DFT results

1. NaB5C (P4mm), interstitial H: the study of a defect (r²SCAN, against HSE06's band edges) E_f(defect) at E_F = (E_V + E_C)/2 for the most favorable chemical potentials 2.43 eV
2. Na4SiO4 (P-1, #2), N_O: the study of a defect (r²SCAN, against HSE06's band edges) E_f(defect) at E_F = (E_V + E_C)/2 for the most favorable chemical potentials 1.62 eV
3. Cu2SO4 (Fddd, #70), N_O: the study of a defect (r²SCAN, against HSE06's band edges, with one trapped carrier's self-interaction removed) E_f(defect) at E_F = (E_V + E_C)/2 for the most favorable chemical potentials 1.90 eV
4. Cd2PdF6 (Cmce), interstitial H: the study of a defect (r²SCAN+rVV10, against HSE06's band edges) E_f(defect) at E_F = (E_V + E_C)/2 for the most favorable chemical potentials 2.06 eV
5. 1T-Sc2CCl2, H_i: the study of a defect (r²SCAN+rVV10, against HSE06's band edges) E_f(defect) at E_F = (E_V + E_C)/2 for the most favorable chemical potentials 0.28 eV, formation energy of interstitial H⁺ with the Fermi level at the valence band maximum -0.54 eV
6. SbB3O6 (C2, #5), Be_B: the study of a defect (r²SCAN, against HSE06's band edges, with one trapped carrier's self-interaction removed) E_f(defect) at E_F = (E_V + E_C)/2 for the most favorable chemical potentials 0.32 eV
7. antifluorite K2Se (Fm-3m), As on Se's site: the study of a defect (r²SCAN+rVV10, against HSE06's band edges) E_f(defect) at E_F = (E_V + E_C)/2 for the most favorable chemical potentials 0.77 eV
8. ZnAl2Te4 (I-4), interstitial H: the study of a defect (r²SCAN, against HSE06's band edges) E_f(defect) at E_F = (E_V + E_C)/2 for the most favorable chemical potentials 1.71 eV
9. perovskite CaSnO3, H_i: the study of a defect (r²SCAN, against HSE06's band edges) E_f(defect) at E_F = (E_V + E_C)/2 for the most favorable chemical potentials 0.10 eV
10. SrPo (Fm-3m), Na on Sr's site: the study of a defect (r²SCAN+rVV10, against HSE06's band edges, with one trapped carrier's self-interaction removed) E_f(defect) at E_F = (E_V + E_C)/2 for the most favorable chemical potentials -0.06 eV
11. Mg10Os4SiH24 (I4/m, #87), Li_Mg: the study of a defect (r²SCAN, against HSE06's band edges, with one trapped carrier's self-interaction removed) E_f(defect) at E_F = (E_V + E_C)/2 for the most favorable chemical potentials 0.48 eV
12. YAgTe2 (P-42_1m, #113), H_i: the study of a defect (r²SCAN+rVV10, against HSE06's band edges) E_f(defect) at E_F = (E_V + E_C)/2 for the most favorable chemical potentials 1.92 eV
13. In2Re3Se6 (C2/c, #15), H_i: the study of a defect (r²SCAN, against HSE06's band edges) E_f(defect) at E_F = (E_V + E_C)/2 for the most favorable chemical potentials 1.31 eV, formation energy of interstitial H⁺ with the Fermi level at the valence band maximum 0.66 eV
14. Y6Ag4Hg3O14 (P6_3/m, #176), Ca_Y: the study of a defect (r²SCAN, against HSE06's band edges, with one trapped carrier's self-interaction removed) E_f(defect) at E_F = (E_V + E_C)/2 for the most favorable chemical potentials 0.25 eV
15. LaTh3N5 (P3m1), Sr on La's site: the study of a defect (r²SCAN, against HSE06's band edges) E_f(defect) at E_F = (E_V + E_C)/2 for the most favorable chemical potentials 0.41 eV
16. LuInS3 (R-3, #148), P_S: the study of a defect (r²SCAN, against HSE06's band edges) E_f(defect) at E_F = (E_V + E_C)/2 for the most favorable chemical potentials 1.79 eV, acceptor-related emission peak energy 1.00 eV, classical capture barrier 0.51 eV
17. 2H-YCuO2 (P63/mmc), interstitial H: the study of a defect (r²SCAN, against HSE06's band edges) E_f(defect) at E_F = (E_V + E_C)/2 for the most favorable chemical potentials 1.71 eV
18. SrMg2Bi2 (P-3m1), interstitial H: the study of a defect (r²SCAN, against HSE06's band edges) E_f(defect) at E_F = (E_V + E_C)/2 for the most favorable chemical potentials 1.44 eV
19. SrAl2Se4 (Cccm, #66), Be_Al: the study of a defect (r²SCAN+rVV10, against HSE06's band edges, with one trapped carrier's self-interaction removed) E_f(defect) at E_F = (E_V + E_C)/2 for the most favorable chemical potentials 0.07 eV
20. CsBaSb (Pnma, #62), H_i: the study of a defect (r²SCAN+rVV10, against HSE06's band edges) E_f(defect) at E_F = (E_V + E_C)/2 for the most favorable chemical potentials 1.19 eV
21. BAs (P6_3mc, #186), H_i: the study of a defect (r²SCAN, against HSE06's band edges) E_f(defect) at E_F = (E_V + E_C)/2 for the most favorable chemical potentials 2.71 eV
22. BPSe2S2 (P-4, #81), Be_B: the study of a defect (r²SCAN+rVV10, against HSE06's band edges) E_f(defect) at E_F = (E_V + E_C)/2 for the most favorable chemical potentials 0.27 eV
23. Na2PdH6 (Fm-3m, #225), H_i: the study of a defect (r²SCAN+rVV10, against HSE06's band edges) E_f(defect) at E_F = (E_V + E_C)/2 for the most favorable chemical potentials 0.56 eV
24. NaYTe2 (R-3m, #166), V_Na: the study of a defect (r²SCAN+rVV10, against HSE06's band edges) E_f(defect) at E_F = (E_V + E_C)/2 for the most favorable chemical potentials 0.13 eV
25. Na2Ge4O9 (C2, #5), H_i: the study of a defect (r²SCAN, against HSE06's band edges) E_f(defect) at E_F = (E_V + E_C)/2 for the most favorable chemical potentials -0.07 eV
26. Rb4TiO4 (P-1, #2), H_i: the study of a defect (r²SCAN, against HSE06's band edges) E_f(defect) at E_F = (E_V + E_C)/2 for the most favorable chemical potentials 0.70 eV
27. BaP3 (C2/m, #12), H_i: the study of a defect (r²SCAN+rVV10, against HSE06's band edges) E_f(defect) at E_F = (E_V + E_C)/2 for the most favorable chemical potentials 0.98 eV
28. NaSmTe2 (R-3m), interstitial H: the study of a defect (r²SCAN+rVV10, against HSE06's band edges) E_f(defect) at E_F = (E_V + E_C)/2 for the most favorable chemical potentials 1.80 eV
29. yellow-phase CsSnI3 (Pnma), interstitial H: the study of a defect (r²SCAN+rVV10, against HSE06's band edges) E_f(defect) at E_F = (E_V + E_C)/2 for the most favorable chemical potentials 1.59 eV
30. NaSr8N4I5 (P-3m1, #164), Te_I: the study of a defect (r²SCAN+rVV10, against HSE06's band edges, with one trapped carrier's self-interaction removed) E_f(defect) at E_F = (E_V + E_C)/2 for the most favorable chemical potentials 1.04 eV, acceptor-related emission peak energy 2.03 eV
31. Zn4SiTe6 (C222, #21), H_i: the study of a defect (r²SCAN+rVV10, against HSE06's band edges) E_f(defect) at E_F = (E_V + E_C)/2 for the most favorable chemical potentials 1.74 eV, formation energy of interstitial H⁺ with the Fermi level at the valence band maximum 0.86 eV
32. defect chalcopyrite CdAl2S4 (I-4), interstitial H: the study of a defect (r²SCAN, against HSE06's band edges) E_f(defect) at E_F = (E_V + E_C)/2 for the most favorable chemical potentials 1.19 eV